BEEF-vdW predicts that ScPt5P (P4/mmm) has a density of states within about 0.4 eV of the Fermi level of 0.253 states/eV per atom.
GGA-PBEsol predicts that Zr6FeSn2 (P-62m) (remark: doubtful: the average over energy may be far from the value at the Fermi level itself, and can even change the other way) has a density of states within about 0.4 eV of the Fermi level of 1.036 states/eV per atom.
GGA-PBEsol gives a neutral platinum vacancy in Pt2Pd3Cu (P4/mmm) (simulation box of 54 atoms) a density of states within about 0.4 eV of the Fermi level of 1.306 states/eV per atom.
GGA-PBEsol predicts that CaPt3P (C2/m) has a density of states within about 0.4 eV of the Fermi level of 0.408 states/eV per atom.
LDA gives a carbon-on-nitrogen substitution in Zr2InN (P21/m) (1 in every 8 substituted) a density of states within about 0.4 eV of the Fermi level of 0.516 states/eV per atom.
rev-vdW-DF2 gives CoPd2Se4 (C2/m) a density of states within about 0.4 eV of the Fermi level of 0.633 states/eV per atom.
rMS-RPBEl predicts that ScAuAl (P-62c) has a density of states within about 0.4 eV of the Fermi level of 0.446 states/eV per atom.
GGA-PBEsol gives Fe5Si3 (Im-3m) a density of states within about 0.4 eV of the Fermi level of 0.629 states/eV per atom, a spin polarisation near the Fermi level of 24.98 %, a largest spin moment on one atom of 2.399 μB, a magnetocrystalline anisotropy (positive for an easy axis) of 0.000 meV/atom, a magnetocrystalline anisotropy per volume (positive for an easy axis) of 0.000 MJ/m³ and an orbital moment of the most magnetic element of 0.001 μB. Experiment gives Fe5Si3 (Mn5Si3 type, P63/mcm) an ordered moment of 1.05 μB (for Fe, one of two inequivalent Fe sites).